First-principles data

The (100) surface of EuRh2Ge2 in I4/mmm (8.2 Å film) was studied in GGA-PBEsol, where its mean NN distance equals 2.552 Å, its z_max − z_min of the slab's atomic positions equals 6.417 Å and its closest atom–atom distance equals 2.395 Å. the (11-20) HfTiNi2 surface in R-3m, No. 166 (6.2 Å thin film) was studied in r²SCAN, where its mean NN distance equals 2.477 Å, its z_max − z_min of the slab's atomic positions equals 4.225 Å and its closest atom–atom distance equals 2.385 Å.